Calculated properties

compound, system, method, remark, result
Pca2_1 HfO2 (100) slab in vacuum (6 cation layers), "polar axis c, with 2 NH3 taken up on each face per 25 Å² cell", r²SCAN+rVV10, not checked against measurements; it may have no barrier to the lower form; only metastable, avg. bond length of surface O (CN = 3) 2.13 Å; mean QTAIM charge of surface O with 3 nearest-neighbour cations -1.34 e; mean cation–OH bond distance for 2-fold coordinated OH at the surface 2.16 Å; average Bader charge of surface OH bonded to 2 cations -0.72 e
unsupported 8-cation-layer Hf0.5Zr0.5O2 (011) slab cleaved from the monoclinic P21/c phase, "Hf and Zr in alternate planes, with 5 H2O taken up on each face per 38 Å² cell", r²SCAN+rVV10, not checked against measurements, avg. bond length of surface O (CN = 3) 2.09 Å; mean QTAIM charge of surface O with 3 nearest-neighbour cations -1.31 e; ⟨d_M–OH⟩ for 1-coordinate surface OH 2.10 Å; mean net Bader charge of OH attached to 1 cation at the surface -0.68 e; mean cation–OH bond distance for 2-fold coordinated OH at the surface 2.12 Å; average Bader charge of surface OH bonded to 2 cations -0.68 e
Pca2_1 ZrO2 (111) slab in vacuum (5 cation layers), "polar axis c, with 1 × (O added as a peroxide) on each face per 46 Å² cell", r²SCAN+rVV10, not checked against measurements; it may have no barrier to the lower form; only metastable, ⟨M–O⟩ bond length of 3-coordinated O at the positive polar (P⁺) termination 2.17 Å; average net atomic charge (Bader) of oxygen with 3 cation neighbors at the polarization's positive face -1.33 e; ⟨M–O⟩ bond length of 4-coordinated O at the positive polar (P⁺) termination 2.20 Å; average net atomic charge (Bader) of oxygen with 4 cation neighbors at the polarization's positive face -1.35 e; mean bond length of peroxide O bound to 2 cations (at the polarization's positive face) 2.25 Å; mean Bader charge of peroxide O bound to 2 cations (at the polarization's positive face) -0.70 e